Calculated properties

β-Si3N4(0001) (6.0 NH2/nm², 6.0 NH/nm²), Cr atom (in C5CrO5; bonded to 5 C, and to N of the surface) of the adsorbed product of the step Cr(CO)6 → Cr(CO)5* + CO, coverage 0.67 per nm²; HSE06 ΔSCF on r2SCAN+rVV10 geometries (remark: its lab check passed, but had no case like this; its calibration, in a metal, may not carry over; the product may have lower forms; less sure for a transition metal in a compound); binding energy E_b of the chromium 2p3/2 level with respect to the vacuum level of the surface without adsorbates (calibrated to one measured line): 579.06 eV